With RPBE ΔSCF on r2SCAN+rVV10 geometries, we obtain for a C atom (in C2H6N; bonded to 3 H and N; C-N 1.46 Å) of reacted Ta(NMe2)5 (split into C8H24N4Ta (on Mo and O) and C2H6N (on Mo)) on Mo(110) surface with a 1/2 ML (2×1) oxygen overlayer in threefold sites (coverage 0.89 per nm²) (remark: not checked against measurements; other products may be lower) a C 1s binding energy shift relative to C bonded to 3 H and N in gas-phase Ta(NMe2)5, with the work function of the adsorbate-free surface added of -0.35 eV.

Calculations on AlCl3 on AlN(0001) where there are three F to every four outermost Al atoms (coverage 1.00 per nm², reacted: split into AlCl2 (on Al and F) and Cl (on Al), 1 Al-Cl bond opened) with rev-vdW-DF2//r2SCAN+rVV10 (remark: not checked against measurements; the slab has an unscreened polarization field; counts from the monomer, though the vapour can be largely dimers; other products may be lower) yield a reactive adsorption energy from the gas (negative if exothermic) of -3.36 eV.

With ωB97M-V//ωB97X-D3(BJ), we obtain for the gas-phase ion-pair formation e⁻ + ZnMe2(py) → ZnMe(py)⁺ + CH3⁻ + e⁻ (py: pyridine) (remark: not checked against measurements) a reaction threshold energy from thermochemistry at 0 K of 7.70 eV.

With ωB97M-V/SMD//B3LYP-D4 with no outer waters, we obtain for [MoCl5(H2O)]⁻(aq) (octahedral, triplet) a HOMO energy of -8.980 eV, an E_LUMO (possibly a diffuse state) of -2.028 eV, a continuum solvation energy of -226.5 kJ mol⁻¹ and an electric dipole moment μ (centre-of-mass origin) of 8.67 D.

Calculations on Os_Si in beta-Si3N4 (charge 0) with r²SCAN (remark: such values missed their lab check; the frozen core may make Si's shifts 10 to 20% too large) yield an initial-state shift in Si 2p core-electron binding energy (ΔCEBE) from its perfect-crystal value, for a single atom 2.8 Å from the defect center of 0.12 eV, an average initial-state Si 2p core-level shift (CLS, binding-energy scale) from pristine bulk for 2 atoms in the shell 3.0 Å from the defect center, lower in value of the shell's 2 environments of -0.28 eV, an initial-state Si 2p core-level binding energy shift relative to the pristine crystal, averaged over 2 atoms at 3.0 Å from the defect center (higher value of 2 inequivalent site types at that distance) of -0.20 eV, an initial-state shift in Si 2p core-electron binding energy (ΔCEBE) from its perfect-crystal value, for a single atom 3.1 Å from the defect center of -0.01 eV, an initial-state Si 2p BE shift vs. the perfect crystal (avg. of 2 atoms, 3.3 Å from defect center) of -0.20 eV and an initial-state Si 2p BE shift vs. the perfect crystal (avg. of 2 atoms, 3.6 Å from defect center) of 0.24 eV.

Calculations on the gas-phase dissociative ionization e⁻ + GaMe3(OH2) → GaMe2(OH2) + CH3⁺ + 2 e⁻ with ωB97M-V//ωB97X-D3(BJ) (remark: not checked against measurements) yield a reaction threshold energy from thermochemistry at 0 K of 13.06 eV.

With CCSD(T)//ωB97X-D3(BJ), we obtain for the gas-phase dissociative ionization e⁻ + RuO2I → RuOI + O⁺ + 2 e⁻ (remark: not checked against measurements; some of this molecule's thresholds have a large triples correction; a ground state's spin is unsure) a reaction threshold energy from thermochemistry at 0 K of 18.80 eV.

With GGA-PBEsol, we obtain for antipolar orthorhombic (Pbca) ZrO2 with Yb on 18.8% of the cation sites and compensating vacancies on 4.69% of the O sites (stress-free, one quasi-random Zr26Yb6O61 cell) (remark: not checked against measurements; a more distorted form of the stress-free antipolar phase is lower) a smallest pseudocubic lattice constant of 5.111 Å, an intermediate pseudocubic lattice parameter of 5.116 Å and a longest edge of the pseudocubic cell of 5.218 Å.

Calculations on cobalt-doped HfO2, antipolar orthorhombic phase (Pbca), 9.38% of cation sites doped, 4.69% of oxygen sites vacant as compensation (stress-free, one quasi-random Hf29Co3O61 cell) with LDA (remark: not checked against measurements; a structure wasn't relaxed in its final electronic state) yield a smallest pseudocubic lattice constant of 4.956 Å, an intermediate pseudocubic lattice parameter of 5.019 Å and a longest edge of the pseudocubic cell of 5.124 Å.

With binary-encounter-Bethe (BEB) theory on Hartree-Fock orbitals with an ωB97M-V threshold, we obtain for gaseous Co(OH)2 (name: dihydroxocobalt) (remark: not checked against measurements; Hartree-Fock's electronic state may differ from DFT's) an electron-impact ionisation rate coefficient for Maxwellian electrons at kT = 2 eV of 8.6e-17 m³/s, an electron-impact ionisation rate coefficient for Maxwellian electrons at kT = 3 eV of 8.4e-16 m³/s, an electron-impact ionisation rate coefficient for Maxwellian electrons at kT = 5 eV of 6.3e-15 m³/s and an electron-impact ionisation rate coefficient for Maxwellian electrons at kT = 10 eV of 3.7e-14 m³/s.

Calculations on the B–Te pair (neutral atoms, isolated) (lowest electronic state found, classical scattering by the repulsive part of the potential, by centre-of-mass energy) with scalar-relativistic LDA (remark: not checked against measurements) yield a momentum transfer cross-section σ_mt at a collision energy of 100 eV of 2.75 Å², a momentum transfer cross-section σ_mt at a collision energy of 300 eV of 1.52 Å², a momentum transfer cross-section σ_mt at a collision energy of 1000 eV of 0.705 Å² and a momentum transfer cross-section σ_mt at a collision energy of 3000 eV of 0.297 Å².

With HSE06 on r2SCAN geometries, we obtain for a Ga atom (neighbours O at 1.87, 1.90, 1.90, 1.94 and 1.98 Å; nearest metal Ga at 2.69 Å; 4.98 Å from the defect) at an O vacancy holding one H (charge 0; as H on metal; the missing O was bonded to 1 In, 1 Ga and 1 Zn; nearest metals Ga at 1.9 Å, Zn at 2.3 Å, In at 2.3 Å, Zn at 2.7 Å and In at 3.2 Å) in amorphous InGaZnO4 of low density (5.24 g/cm³) (remark: not checked against measurements; a learned potential made the glass; it may ionize in a larger cell; this method's Ga and In couplings were 30 to 70% too small in two measured radicals; the isotropic part lacks core polarization; this form is never the stable one in HSE06) an isotropic hyperfine parameter for ⁶⁹Ga of 68.2 MHz, a principal value of A(⁶⁹Ga) with the smallest magnitude of 65.2 MHz, a principal ⁶⁹Ga hyperfine coupling constant of intermediate magnitude of 65.6 MHz and a largest-magnitude principal value of the ⁶⁹Ga hyperfine tensor of 73.8 MHz.

Calculations on the gas-phase dissociative electron attachment e⁻ + In(allyl)Me → In(allyl) + CH3⁻ with PBE0-D3(BJ)//ωB97X-D3(BJ) (remark: not checked against measurements; a structure keeps a stray imaginary mode) yield a reaction threshold energy from thermochemistry at 0 K of 0.91 eV.

Calculations on the intermediate structure of antiparallel bilayer PtSe2 halfway between its AbC-AcB and AbC-BaC states (at -2% biaxial strain, sites lettered from the bottom, anions in capitals) with rev-vdW-DF2 (remark: not checked against measurements; sensitive to the choice of valence shells) yield an energy difference relative to the AbC AcB stacking configuration of 26.65 meV per unit cell and an interlayer spacing d (between the facing atomic planes) of 3.043 Å.

With HSE06 on r2SCAN geometries, we obtain for an O atom (bonded to 2 In and 1 Zn; 3.17 Å from the defect) at interstitial H (charge -1; as H on metal; nearest metals Zn at 1.7 Å, In at 2.0 Å, Zn at 2.7 Å, In at 2.8 Å and In at 3.2 Å) in amorphous oxide of In and Zn in the atomic ratio 2:1 (remark: such values missed their lab check; a learned potential made the glass; usually not the lowest form at this charge) a ¹⁷O QCC (C_Q) of 3.03 MHz.

Calculations on Nb_Mg in MgO (neutral, 3 unpaired electrons, 1e20 defects/cm³) with PBEsol (partly with r2SCAN force constants) + T-matrix and Boltzmann transport (remark: the same calculation in r2SCAN missed its lab check; leaves out scattering by the defect's spin or reorientation) yield an average rate of phonon scattering by defects at 2 THz of 1.1 ns⁻¹, an average rate of phonon scattering by defects at 3 THz of 6.4 ns⁻¹, an average rate of phonon scattering by defects at 4 THz of 27 ns⁻¹, an average rate of phonon scattering by defects at 6 THz of 170 ns⁻¹, an average rate of phonon scattering by defects at 8 THz of 67 ns⁻¹ and an average rate of phonon scattering by defects at 12 THz of 120 ns⁻¹.